Computed values

AsPV₂O₈ [Amm2] by HSEsol (remark: doubtful: it includes the strain energy of another functional's geometry) => ΔE_mix vs. Cmcm PVO₄ and Cmcm AsVO₄ 7.988 meV per atom